At the DFT-PBEsol level, TiAlCu3 (R3m) (R3m order with 50% unlike pairs) (remark: doubtful: a label or description may not fit the structure that was computed) shows a ΔE relative to the R3m ordered structure (57% unlike pairs) of 4.516 meV/atom.